Computed values

Hf2ZnC, (10-10) film, about 8 Å thick (on the ordered crystal's own axes), with Sn for the outermost Zn; DFT-PBEsol; average nearest-neighbor distance 2.358 Å; vertical height h between the lowest and highest atoms 7.121 Å; distance from a substituent to the closest unsubstituted atom of the slab 2.885 Å